{"compound": "adsorbed Al(C2H5)3 on Al3Sc(111) (mixed Al/Sc termination, N(CH3)2 precoverage 3.4 nm⁻²)", "system": "simulation cell of 1.16 nm² in the surface plane", "method": "rev-vdW-DF2", "remark": "this method missed its lab check on clean surfaces", "surface binding energy of the adsorbate, Eb (negative if bound) [eV]": -0.57}
{"compound": "LiF(100)", "system": "ligand transfer F* + SiCl2(CH3)2 → Cl* + SiFCl(CH3)2, which hands Cl to a top Li atom (originally bonded to 5 F), 1.18 nm² cell", "method": "RPBE//r2SCAN+rVV10", "remark": "not checked against measurements; the product has a lower form", "reaction energy ΔE = E(separated products) − E(separated reactants) [eV]": 1.11, "energy change on desorption of the gaseous product [eV]": 0.07}
{"compound": "Ba4Ti3O10 member of the Ruddlesden-Popper homologous series", "system": "(001)-oriented film under 0% biaxial strain, space group Fmm2 (No. 42)", "method": "r2SCAN+rVV10", "remark": "not checked against measurements", "normalised weight w_O at the valence band edge": 0.98, "titanium character of the conduction-band-edge states": 0.90, "oxygen character of the conduction-band-edge states": 0.09}
{"compound": "bare Ta(110)", "system": "ordered monolayer of the carboxylic acid C7H5F9O2 (R-COOH → RCOO* + ½ H2, R = 1H,1H,2H,2H-perfluorohexyl), 3.26 molecules per nm², 1 per cell", "method": "rev-vdW-DF2", "remark": "not checked against measurements; a carboxylate has bent over, and binds through its carbon too", "grafting energy per molecule from the vapour onto the ungrafted surface (favourable when negative) [eV]": -4.09, "areal reaction energy ΔE/A (uncoated surface and gas as reference, ΔE < 0 favorable) [eV/nm²]": -13.3}